Computed values

The reaction Si-O + HBr → Si-Br + H-O of one molecule with one Si-O bond in Si$_{30}$C$_{10}$O$_{55}$H$_{30}$ model of organosilicate glass (SiCOH) with a methyl-to-silicon ratio of 1:3 (one site selected for low final-state energy, d(Si–O) = 1.63 Å, ∠Si–O–Si = 151°, attacked Si with 3 O and 1 C neighbors, leaving O with 2 Si) was studied in r2SCAN+rVV10 (remark: the glass is a bond-switching model; rough, as the saddle's unstable mode wasn't resolved), where its zero-point correction to the transition-state energy (relative to the free gas and the empty glass) equals 0.10 eV. The reaction W-O + HF → W-F + H-O of one molecule with one W-O bond in amorphous WO3 (at one 1.71 Å bond picked for a low transition state, with the attacked W bonded to 5 O, and the leaving O to 1 W) was studied in r2SCAN+rVV10 (remark: a learned potential made the glass; its cells are open ones, with large voids; rough, as the saddle's unstable mode wasn't resolved; the attacked bond doesn't fully break; a higher saddle may lie on the way), where its zero-point correction to the transition-state energy (relative to the free gas and the empty glass) equals 0.05 eV. The reaction Ti-O + NH3 → Ti-NH2 + H-O of one molecule with one Ti-O bond in amorphous SrTiO3 (at one 1.92 Å bond picked as typical, with the attacked Ti bonded to 5 O, and the leaving O to 3 Ti and 2 Sr at angles of 84°, 92°, 102° and 114° to the bond) was studied in r2SCAN+rVV10 (remark: a learned potential made the glass; other bonds change too; the attacked bond doesn't fully break), where its zero-point correction to the transition-state energy (relative to the free gas and the empty glass) equals -0.01 eV and its zero-point correction to the reaction energy (from the free gas and the empty glass) equals 0.06 eV. Within r2SCAN+rVV10, the etch step (*Si)SiF3 + Cl(g) → *Si• + SiClF3(g) (Cl• breaking the last Si-Si back bond; once the site has reacted with 2 F2) on Si(110) terminated with one F per outermost Si atom (surface unit cell of 1.25 nm²) (remark: without the halogen atom's spin-orbit coupling) is found to have a zero-point correction to the transition-state energy (relative to the separated reactants) of -0.01 eV, a zero-point correction to the adsorption energy before reaction of 0 eV and a zero-point correction to the reaction energy (from the separated reactants to the separated products) of 0.00 eV. Within r2SCAN+rVV10, the ligand transfer F* + HBr → Br* + HF, which hands Br to a top In atom (originally bonded to 3 O and 3 F) on fluorinated bixbyite In2O3(111), with 3.4 F per nm² (1.78 nm² cell) is found to have a zero-point correction to the transition-state energy (relative to the separated reactants) of 0.03 eV and a zero-point correction to the reaction energy (from the separated reactants to the separated products) of 0.06 eV. The reaction Si-N + CH3OH → Si-OCH3 + H-N of one molecule with one Si-N bond in Si$_{28}$B$_{24}$N$_{54}$C$_8$H$_{10}$ model of amorphous SiBCN with 8 at.% hydrogen (for one representative 1.79 Å Si–N bond, attacked Si coordinated by 4 N, leaving N by 3 Si, at 114° and 132° to the breaking bond) was studied in r2SCAN+rVV10 (remark: the glass is a bond-switching model; other bonds change too; this glass's gap and easiest reactions may be those of defects; the attacked bond doesn't fully break), where its zero-point correction to the transition-state energy (relative to the free gas and the empty glass) equals -0.01 eV and its zero-point correction to the reaction energy (from the free gas and the empty glass) equals 0.12 eV.